Computed values

crystal & symmetry & system & theory & remark & γ$_{surf}$ [J m⁻²] & experiment \\
\hline
hcp Ag(0001) surface & - & film 9.5 angstroms in thickness & vdW-DF-C09 & - & 1.28 & Ag (Fm-3m): mean surface energy 1.14 J/m² \\
ordered Zr$_{0.5}$Ti$_{0.5}$S(110) surface & P4mm & film 7.4 angstroms in thickness & PET-OMat-S (machine-learned potential) & - & 0.50 & - \\
TaScO$_4$(100) surface & I-4m2 & film 3.9 angstroms in thickness & DFT (LDA) & doubtful: it includes the strain energy of another functional's geometry & 0.89 & - \\
NbZrCN(11-20) surface & R3m & film 9.6 angstroms in thickness & DFT-PBEsol & - & 2.95 & - \\
Hf4ZrC5 & C2/m & (100) surface, 14.1 Å film & DFT-PBEsol & - & 4.23 & - \\
trigonal Te(0001) surface & - & film 4.0 angstroms in thickness & DFT (LDA) & - & 0.70 & - \\
CoFe$_2$(010) surface & Fmmm & film 6.0 angstroms in thickness & EAM (force field) & - & 1.67 & - \\
ordered GaP$_{0.8}$As$_{0.2}$(11-20) surface & R3m & film 5.9 angstroms in thickness & MACE-MPA-0 (machine-learned potential) & - & 0.70 & - \\
NiCo$_2$Si$_6$(101) surface & I4/mmm & film 11.1 angstroms in thickness & PET-OMat-S (machine-learned potential) & - & 1.57 & - \\
ReSb$_4$(010) surface & P-1 & film 19.4 angstroms in thickness & PET-OMAD-S (machine-learned potential) & - & 0.61 & - \\
perovskite ScLaO$_3$(001) surface & - & film 8.5 angstroms in thickness & DFT-PBEsol & - & 1.23 & - \\
InTlS$_2$-II(11-20) surface & R-3m & film 5.8 angstroms in thickness & PET-MAD-S 1.6 (machine-learned potential) & - & 0.48 & - \\
GaZr$_2$(101) surface & I4/mcm & film 10.5 angstroms in thickness & DFT (LDA) & doubtful: it includes the strain energy of another functional's geometry & 1.97 & - \\
tetragonal FeZr$_2$(101) surface & - & film 6.3 angstroms in thickness & DFT-PBEsol & - & 2.03 & - \\
LuKS$_2$(11-20) surface & R-3m & film 8.0 angstroms in thickness & DFT-r2SCAN & - & 0.73 & - \\
wurtzite InSb & P63mc & (10-10) surface, 11.8 Å film & DFT (LDA) & - & 0.44 & - \\
Fe(001) surface & Fm-3m & film 3.4 angstroms in thickness & DFT-PBE & doubtful: it includes the strain energy of another functional's geometry & 3.46 & Fe (phase not stated): mean surface energy 1.95 J/m² (crystal-vapour) \\
ordered Sc$_{0.25}$Al$_{0.75}$N(010) surface & Cm & film 4.8 angstroms in thickness & DFT-PBE & - & 1.81 & - \\
SnBeAs$_2$(11-20) surface & R3m & film 4.0 angstroms in thickness & DFT (LDA) & doubtful: it includes the strain energy of another functional's geometry & 0.66 & - \\
ordered W$_{0.5}$Mo$_{0.5}$(001) surface & Imma & film 9.0 angstroms in thickness & DFT (LDA) & doubtful: it includes the strain energy of another functional's geometry & 3.45 & - \\
Hg2ZnTe3 & Imm2 & (010) surface, 6.9 Å film & Stillinger-Weber (force field) & - & 0.44 & - \\
NiCoGeSi(010) surface & Pmc2$_1$ & film 17.5 angstroms in thickness & vdW-DF2 & doubtful: it includes the strain energy of another functional's geometry & 1.53 & - \\
ordered Ga$_{0.5}$Al$_{0.5}$P(11-20) surface & P3m1 & film 3.8 angstroms in thickness & PET-OMat-S (machine-learned potential) & - & 0.62 & - \\
rutile TiO$_2$(100) surface & P4$_2$/mnm & film 4.6 angstroms in thickness & DFT-PBEsol & - & 0.77 & TiO2 (rutile, P42/mnm): mean surface energy 2.2 J/m² (surface enthalpy) \\
NiRuGe$_2$(110) surface & P4/mmm & film 4.3 angstroms in thickness & PET-OMat-S (machine-learned potential) & - & 0.78 & - \\
PdPtSi$_2$(010) surface & Pmc2$_1$ & film 6.1 angstroms in thickness & vdW-DF & doubtful: it includes the strain energy of another functional's geometry & 1.66 & - \\
PbHgLa$_2$Si$_2$(010) surface & Imm2 & film 6.8 angstroms in thickness & DFT (LDA) & doubtful: it includes the strain energy of another functional's geometry & 0.94 & - \\
ZnSiN$_2$(11-20) surface & P3m1 & film 7.7 angstroms in thickness & DFT (LDA) & doubtful: it includes the strain energy of another functional's geometry & 1.58 & - \\
CoAg2Cu & Ama2 & (100) surface, 8.6 Å film & SevenNet-l3i5 (machine-learned potential) & - & 0.90 & - \\
B2 RuAl & Pm-3m & (110) surface, 10.5 Å film & DFT-r2SCAN & doubtful: it includes the strain energy of another functional's geometry & 2.43 & - \\
Na$_3$AsS$_4$(001) surface & I-43m & film 7.0 angstroms in thickness & PET-MAD-S 1.6 (machine-learned potential) & - & 0.30 & - \\
CaFCl(11-20) surface & P6$_3$/mmc & film 7.8 angstroms in thickness & revPBE & doubtful: it includes the strain energy of another functional's geometry & 0.31 & - \\